DFT results

| Compound | Symmetry | Case | Functional | Remark | m$_h$* (harmonic average over directions) [m₀] |
|---|---|---|---|---|---|
| PbZnTe$_2$ | P3m1 | - | DFT-LDA | doubtful: the gap is so narrow that the bands may be inverted | 0.321 |
| CuAlSe$_2$ | R$\bar{3}$m | - | r²SCAN | doubtful | 0.582 |
| W$_3$S$_4$Se$_2$ | - | sheet | GFN1-xTB (tight binding) | - | 0.734 |
| PdHgP$_4$ | Pc | - | r²SCAN | - | 0.756 |
| BaSrHfPbO$_6$ | Pmmm | keeping the BaSrHfTiO$_6$ lattice | GGA-PBE | doubtful | 0.841 |
| ordered Hf$_{0.75}$Zr$_{0.25}$S$_2$ | P$\bar{4}$m2 | - | GGA-PBE | - | 0.393 |
| In$_3$GaTe$_2$Se$_2$ | P3m1 | under uniaxial strain of +2% in the [1$\bar{1}$00] direction | r²SCAN+D4 | - | 0.164 |
| BaO2 | Pnma | at 1.5 GPa | GGA-PBE | doubtful | 2.479 |